DFT results

According to r2SCAN meta-GGA, Te-site Bi (site 1 of 3) in Sn₄Ge₂Se₃Te₃ (Pm) (1 in every 6 substituted) has a calculated highest occupied to lowest unoccupied eigenvalue gap of 0.000 eV. According to HSE06 hybrid DFT, a neutral vacancy on the Ge sublattice (site 3 of 7) in Sn₂Ge₇Si₃ (P3m1) (supercell of 36 atoms) (remark: doubtful: the moment doesn't fit the electron count, so bands are partly filled on this k-mesh) has a calculated highest occupied to lowest unoccupied eigenvalue gap of 0.000 eV, a total spin moment per cell of 2.983 μ_B and a maximum site-projected spin moment of 0.163 μ_B. According to HSE06 hybrid DFT, Sc-site Ti in half-Heusler PdScSb (F-43m) (1 in every 8 substituted) has a calculated highest occupied to lowest unoccupied eigenvalue gap of 0.000 eV. According to GGA-PBEsol, a neutral Re vacancy in ReSTe (I-4m2) (24-atom cell) has a calculated highest occupied to lowest unoccupied eigenvalue gap of 0.000 eV. At the DFT-LDA level, a neutral P self-interstitial in ordered In₀.₅Ga₀.₅P (Cm) (supercell of 36 atoms) shows a calculated highest occupied to lowest unoccupied eigenvalue gap of 0.000 eV. At the DFT-LDA level, a neutral As vacancy (site 4 of 4) in Ga3AlAs4 (P3m1) (32-atom cell) shows a calculated highest occupied to lowest unoccupied eigenvalue gap of 0.000 eV. According to revPBE, a neutral B interstitial in Ti3O (P-31c) (48-atom cell) has a calculated highest occupied to lowest unoccupied eigenvalue gap of 0.000 eV. At the PBEsol+D3 level, a neutral vacancy on the Sb sublattice (site 2 of 4) in Al₃In₂AsSb₄ (Cm) (supercell of 30 atoms) shows a calculated highest occupied to lowest unoccupied eigenvalue gap of 0.000 eV. According to B3LYP, a neutral vacancy on the Pt sublattice in PtZrSi (Pnma) (supercell of 24 atoms) has a calculated highest occupied to lowest unoccupied eigenvalue gap of 0.000 eV. According to WC, Ti-site In in CsCl-type ZnTi (1 in every 16 substituted) has a calculated highest occupied to lowest unoccupied eigenvalue gap of 0.000 eV. According to GGA-PBEsol, N-site Si in Ga₄PN₃ (P-43m) (1 in every 12 substituted) has a calculated highest occupied to lowest unoccupied eigenvalue gap of 0.000 eV. At the RPBE level, a neutral Li interstitial in PbGeSi₁₄ (P-42m) (supercell of 32 atoms) shows a calculated highest occupied to lowest unoccupied eigenvalue gap of 0.000 eV. According to LAK, N-site C (site 2 of 4) in Ge₂TiSiN₄O₂ (P1) (25% C doping) has a calculated highest occupied to lowest unoccupied eigenvalue gap of 1.699 eV. According to GGA-PBEsol, Se-site Bi (6-fold site) in a sheet of LiSbSe₂ (1 in every 16 substituted) has a calculated highest occupied to lowest unoccupied eigenvalue gap of 0.000 eV. According to r2SCAN meta-GGA, a neutral Bi vacancy in Sr4Au4AsPBi2 (Imm2) (24-atom cell) (remark: doubtful: the moment doesn't fit the electron count, so bands are partly filled on this k-mesh) has a calculated highest occupied to lowest unoccupied eigenvalue gap of 0.000 eV. At the GGA-PBE level, a neutral vacancy on the Ge sublattice (site 3 of 9) in ordered Ge₀.₇₅Si₀.₂₅ (Cm) (supercell of 36 atoms) shows a calculated highest occupied to lowest unoccupied eigenvalue gap of 0.000 eV. At the DFT-LDA level, Te-site I in Ga₂In₂Se₃Te (P3m1) (1 in every 4 substituted) shows a calculated highest occupied to lowest unoccupied eigenvalue gap of 0.000 eV. At the GGA-PBEsol level, a neutral vacancy on the As sublattice (site 2 of 6) in ordered Ga₀.₅Al₀.₅As (P3m1) (supercell of 48 atoms) (remark: doubtful: the moment doesn't fit the electron count, so bands are partly filled on this k-mesh) shows a calculated highest occupied to lowest unoccupied eigenvalue gap of 0.000 eV. At the r2SCAN meta-GGA level, Te substituting for Sb (site 1 of 4) in In2PSb (Pmm2) (25% Te) shows a calculated highest occupied to lowest unoccupied eigenvalue gap of 0.000 eV. At the PBE+D3(BJ) level, a neutral S-on-Mo antisite (site 4 of 4) in ordered MoS₁.₂₅Se₀.₇₅ (P3m1) (supercell of 36 atoms) shows a calculated highest occupied to lowest unoccupied eigenvalue gap of 0.000 eV. At the GGA-PBE level, a neutral vacancy on the Sb sublattice in MnRbSb (P4/nmm) (biaxially strained by -1.5% in the (001) plane (ordered-cell indices), supercell of 24 atoms) shows a calculated highest occupied to lowest unoccupied eigenvalue gap of 0.000 eV. According to DFT-LDA, Ga substituting for Ge in GeBiSb3Te7 (P3m1) (1 in 4) has a calculated highest occupied to lowest unoccupied eigenvalue gap of 0.000 eV. According to GGA-PBEsol, Zn₂PBr (P3m1) has a calculated highest occupied to lowest unoccupied eigenvalue gap of 0.000 eV. At the B3LYP level, a neutral P interstitial in In2GaP3 (P3m1) (24-atom cell) shows a calculated highest occupied to lowest unoccupied eigenvalue gap of 0.000 eV.